First-principles data

PBE+D3(BJ) run on Mo2W2S3Se5 [P3m1, trigonal], at 4 GPa finished: cell volume per atom = 17.7 Å^3/atom